First-principles data

low-density a-InGaZnO<sub>4</sub> model with ρ = 5.53 g·cm⁻³, O atom (bonded to 3 In and 1 Ga; 2.93 Å from the defect) at interstitial H (charge +1; as a hydroxyl; nearest metals Ga at 2.3 Å, Ga at 2.3 Å, Zn at 2.5 Å, In at 2.9 Å and In at 3.0 Å) by r2SCAN (remark: such values missed their lab check; a learned potential made the glass; includes a lasting rearrangement of the glass) → ¹⁷O C_Q 2.93 MHz, asymmetry η<sub>Q</sub> of the quadrupole coupling tensor 0.88